Simulation summary

| formula | space group | case | method | remark | magnetic moment [μB per atom] |
|---|---|---|---|---|---|
| Ni4TiSnO8 | F-43m | - | RPBE | not the ground state | 0.57 |
| Fe$_{2}$CoNi intermetallic | Cm | at 2.5 GPa | LDA | - | 1.82 |